DFT (r2SCAN) gives Cd6SnO8 (space group Fm-3m) a CBM effective mass of 0.18 m0.
HSE06+D3(BJ) gives a 2D form of BiSbSe3 (space group Pmn2_1) (layer count 1) a CBM effective mass of 0.15 m0.
DFT (r2SCAN) predicts that Cs2Rb2RhO4 (space group Cm) (remark: doubtful) has a CBM effective mass of 4.89 m0.
DFT (r2SCAN) predicts that Cd3SSeTe (space group P6_3mc) has a CBM effective mass of 0.11 m0.
DFT-PBEsol predicts that Lu2TaNbO8 (space group P2) has a CBM effective mass of 4.72 m0.
HISS gives B4PAsSb2 (space group R3m) a CBM effective mass of 0.29 m0.
LAK gives LaBiO2Se (space group P21/m) a CBM effective mass of 0.83 m0.
optB88-vdW predicts that Cs2PdH2 (space group Pnnm) has a CBM effective mass of 0.48 m0.
DFT-PBEsol predicts that MgGaAlSe3Te (space group P1) has a CBM effective mass of 0.20 m0.
DFT-PBEsol predicts that Ca2AgAu3Si2S8 (space group P2) has a CBM effective mass of 0.30 m0.
hybrid DFT (HSE06) gives B8P6SbAs (space group Amm2) a CBM effective mass of 0.29 m0.
DFT-PBEsol predicts that BaSr4Ta4O15 (space group P3m1) has a CBM effective mass of 0.78 m0.